PBEsol gives YRh5 (P6/mmm, no. 191) (remark: not checked against measurements; the phonons aren't converged; the lattice has imaginary phonons at 295 K in one or more functionals) a (ρ₀λ)_a, constant mean free path of 8.33 ×10⁻¹⁶ Ω m², a product of bulk resistivity and electron mean free path for current along c, with constant mean free path of 5.51 ×10⁻¹⁶ Ω m² and a ρλ averaged over directions at constant λ of 7.12 ×10⁻¹⁶ Ω m².

r²SCAN predicts that Chevrel-phase YMo6Se8 (r2SCAN-relaxed structure) has a (ρ₀λ)_a, constant mean free path of 111 ×10⁻¹⁶ Ω m², a product of bulk resistivity and electron mean free path for current along c, with constant mean free path of 25.4 ×10⁻¹⁶ Ω m² and a resistivity scaling figure of merit ρλ (constant-λ approximation, from orientation-averaged σ) of 52.3 ×10⁻¹⁶ Ω m².

r²SCAN predicts that δ-AuSn (r2SCAN-relaxed structure) has a (ρ₀λ)_a, constant mean free path of 10.6 ×10⁻¹⁶ Ω m², a product of bulk resistivity and electron mean free path for current along c, with constant mean free path of 12.3 ×10⁻¹⁶ Ω m² and a resistivity scaling figure of merit ρλ (constant-λ approximation, from orientation-averaged σ) of 11.1 ×10⁻¹⁶ Ω m².

r²SCAN gives B2 LuMg (r2SCAN-relaxed structure) a resistivity–mean free path product, constant-λ approximation of 11.0 ×10⁻¹⁶ Ω m².

TASK predicts that D022 VNi3 (remark: not checked against measurements) has a (ρ₀λ)_a, constant mean free path of 12.2 ×10⁻¹⁶ Ω m², a product of bulk resistivity and electron mean free path for current along c, with constant mean free path of 11.6 ×10⁻¹⁶ Ω m² and a ρλ averaged over directions at constant λ of 12.0 ×10⁻¹⁶ Ω m².

PBEsol predicts that Li2Ni12P7 (P-6, no. 174) (r2SCAN-relaxed structure) has a (ρ₀λ)_a, constant mean free path of 25.5 ×10⁻¹⁶ Ω m², a product of bulk resistivity and electron mean free path for current along c, with constant mean free path of 12.0 ×10⁻¹⁶ Ω m² and a resistivity scaling figure of merit ρλ (constant-λ approximation, from orientation-averaged σ) of 18.5 ×10⁻¹⁶ Ω m².

LAK gives Heusler MgNi2Sn (remark: not checked against measurements) a resistivity–mean free path product, constant-λ approximation of 8.24 ×10⁻¹⁶ Ω m².

PBEsol gives Nb2GaC MAX phase (r2SCAN-relaxed structure) a (ρ₀λ)_a, constant mean free path of 11.0 ×10⁻¹⁶ Ω m², a product of bulk resistivity and electron mean free path for current along c, with constant mean free path of 22.1 ×10⁻¹⁶ Ω m² and a resistivity scaling figure of merit ρλ (constant-λ approximation, from orientation-averaged σ) of 13.2 ×10⁻¹⁶ Ω m².

PBEsol gives ZrBr (R-3m) (r2SCAN structure) (remark: without dispersion, so weakly bound layers or chains may lie too far apart; its Fermi surface is small, so slight doping could change this greatly; it has a gap, or nearly one, in some functional, so may be no metal) a (ρ₀λ)_a, constant mean free path of 137 ×10⁻¹⁶ Ω m², a product of bulk resistivity and electron mean free path for current along c, with constant mean free path of 11100 ×10⁻¹⁶ Ω m² and a resistivity scaling figure of merit ρλ (constant-λ approximation, from orientation-averaged σ) of 205 ×10⁻¹⁶ Ω m².

r²SCAN predicts that TaFeP (Pnma, no. 62) (r²SCAN meta-GGA geometry, axes labelled c, a, b from longest to shortest) has a (ρ₀λ)_a, constant mean free path of 48.3 ×10⁻¹⁶ Ω m², a product of bulk resistivity and electron mean free path for current along b, with constant mean free path of 30.8 ×10⁻¹⁶ Ω m², a product of bulk resistivity and electron mean free path for current along c, with constant mean free path of 39.6 ×10⁻¹⁶ Ω m² and a resistivity scaling figure of merit ρλ (constant-λ approximation, from orientation-averaged σ) of 38.3 ×10⁻¹⁶ Ω m².

r²SCAN gives La2NiGa10 (I4/mmm, no. 139) (r2SCAN-relaxed structure) a (ρ₀λ)_a, constant mean free path of 22.7 ×10⁻¹⁶ Ω m², a product of bulk resistivity and electron mean free path for current along c, with constant mean free path of 62.9 ×10⁻¹⁶ Ω m² and a resistivity scaling figure of merit ρλ (constant-λ approximation, from orientation-averaged σ) of 28.8 ×10⁻¹⁶ Ω m².

LAK gives OsSi2 (C2/m, no. 12) (r2SCAN-optimized geometry with lattice parameters b < c < a) (remark: its Fermi surface is small, so slight doping could change this greatly; it has a gap, or nearly one, in some functional, so may be no metal) a resistivity scaling figure of merit ρλ (constant-λ approximation, from orientation-averaged σ) of 193 ×10⁻¹⁶ Ω m².

LAK predicts that SrHg (Pm-3m, no. 221) (r2SCAN-relaxed structure) has a resistivity–mean free path product, constant-λ approximation of 13.7 ×10⁻¹⁶ Ω m².

LAK predicts that Hf2Ga (I4/mcm, no. 140) (r2SCAN-relaxed structure) has a (ρ₀λ)_a, constant mean free path of 15.9 ×10⁻¹⁶ Ω m², a product of bulk resistivity and electron mean free path for current along c, with constant mean free path of 8.07 ×10⁻¹⁶ Ω m² and a resistivity scaling figure of merit ρλ (constant-λ approximation, from orientation-averaged σ) of 12.0 ×10⁻¹⁶ Ω m².

LAK predicts that ScRuSi (Pnma) (remark: not checked against measurements) has a (ρ₀λ)_a, constant mean free path of 23.8 ×10⁻¹⁶ Ω m², a product of bulk resistivity and electron mean free path for current along b, with constant mean free path of 10.0 ×10⁻¹⁶ Ω m², a product of bulk resistivity and electron mean free path for current along c, with constant mean free path of 12.9 ×10⁻¹⁶ Ω m² and a ρλ averaged over directions at constant λ of 13.7 ×10⁻¹⁶ Ω m².

r²SCAN+SOC predicts that Cu2Cd Laves phase (P63/mmc, no. 194) (remark: not checked against measurements) has a (ρ₀λ)_a, constant mean free path of 8.97 ×10⁻¹⁶ Ω m², a product of bulk resistivity and electron mean free path for current along c, with constant mean free path of 10.9 ×10⁻¹⁶ Ω m² and a ρλ averaged over directions at constant λ of 9.53 ×10⁻¹⁶ Ω m².

r²SCAN predicts that Zr5AgIn3 (P63/mcm, no. 193) (r2SCAN-relaxed structure) has a (ρ₀λ)_a, constant mean free path of 30.9 ×10⁻¹⁶ Ω m², a product of bulk resistivity and electron mean free path for current along c, with constant mean free path of 9.81 ×10⁻¹⁶ Ω m² and a resistivity scaling figure of merit ρλ (constant-λ approximation, from orientation-averaged σ) of 18.0 ×10⁻¹⁶ Ω m².

LAK gives face-centered cubic La (r2SCAN-relaxed structure) (remark: the structure isn't fully relaxed; the lattice has imaginary phonons at 295 K in one or more functionals) a resistivity–mean free path product, constant-λ approximation of 8.17 ×10⁻¹⁶ Ω m².

r²SCAN+SOC gives VIr3 (Pm-3m, no. 221) (remark: not checked against measurements) a resistivity–mean free path product, constant-λ approximation of 11.1 ×10⁻¹⁶ Ω m².

PBEsol gives cubic perovskite CsHgCl3 (r2SCAN-relaxed structure) (remark: without dispersion, so weakly bound layers or chains may lie too far apart; its Fermi surface is small, so slight doping could change this greatly; it has a gap, or nearly one, in some functional, so may be no metal) a resistivity–mean free path product, constant-λ approximation of 150 ×10⁻¹⁶ Ω m².

RPBE gives TiCr2 (Fd-3m) (remark: not checked against measurements) a resistivity–mean free path product, constant-λ approximation of 13.3 ×10⁻¹⁶ Ω m².

r²SCAN+SOC predicts that TiP-type ZrAs (P63/mmc, no. 194) (r2SCAN-relaxed structure) has a (ρ₀λ)_a, constant mean free path of 24.6 ×10⁻¹⁶ Ω m², a product of bulk resistivity and electron mean free path for current along c, with constant mean free path of 40.4 ×10⁻¹⁶ Ω m² and a resistivity scaling figure of merit ρλ (constant-λ approximation, from orientation-averaged σ) of 28.3 ×10⁻¹⁶ Ω m².

r²SCAN+SOC gives cubic perovskite CsAuCl3 (r2SCAN-relaxed structure) (remark: without dispersion, so weakly bound layers or chains may lie too far apart) a resistivity–mean free path product, constant-λ approximation of 30.6 ×10⁻¹⁶ Ω m².

r²SCAN+SOC predicts that Zr5Pb3 (P63/mcm, no. 193) (r2SCAN-relaxed structure) has a (ρ₀λ)_a, constant mean free path of 37.6 ×10⁻¹⁶ Ω m², a product of bulk resistivity and electron mean free path for current along c, with constant mean free path of 19.6 ×10⁻¹⁶ Ω m² and a resistivity scaling figure of merit ρλ (constant-λ approximation, from orientation-averaged σ) of 28.8 ×10⁻¹⁶ Ω m².